DFT results

According to r²SCAN, Li5B4 [P-3m1] has an E_form of -0.07 eV/atom.
According to r²SCAN, YScO2Se [P3m1, no. 156] has a G of 68 GPa and a Young's modulus of 172 GPa.
At the GGA-PBEsol level, TiNbRu2 (102) [P4/mmm, no. 123] shows an E_vac − EF of 4.54 eV.
According to r²SCAN+rVV10, Ca2PbGeTe4 [Cm, no. 8] has an E_form of -1.07 eV/atom.
At the r²SCAN level, NbMo2 [I4/mmm, no. 139] shows a mass density of 9.63 g/cm^3, a decomposition energy ΔEd (compound minus competing phases) of -4 meV/atom, an E_coh per atom of 5.99 eV/atom and a DOS at EF of 0.45 per eV per atom.
At the r²SCAN level, CaCl2 [P42/mnm] shows a mass density of 2.16 g/cm^3 and an E_coh per atom of 4.28 eV/atom. Experiment gives CaCl2 (Pnnm) a density of 2.1 g/cm³ (298 K) and a cohesive energy of 4.28 eV per atom.
At the HSE level, NaCa4AlAs4 [Cm] shows an E_form of -1.02 eV/atom.
At the r²SCAN level, Hf24N23 [P31m, no. 157] (wavelength: 633, thickness: 10) shows a lowest of the three principal plasma energies of 3.12 eV, a median-to-maximum ratio of the plasma frequencies along the three principal axes of 1, a 633 nm reflectivity of 74 %, a negative of the ratio of the real to the imaginary part of the permittivity at 633 nm of 1.20, a CIE 1976 lightness (L*) of 87 and a CIELAB red–green component of -1.
According to r²SCAN, CaHf(BO3)2 [R-3, no. 148] has a volume per atom of 11.2 Å3/atom.
According to r²SCAN, CsCuPTe2Se [P2_1/c, no. 14] has an E_form of -0.49 eV/atom.
At the perturbation theory (r²SCAN) level, Ga2Se5 [C2] (temperature: 900, bands: hse06, carriers: holes, doping: 19) shows an AMSET input high-frequency relative permittivity of 7.9.
At the r²SCAN+rVV10 level, BeAl2Se4 [I-4, no. 82] shows a bulk modulus of 54 GPa.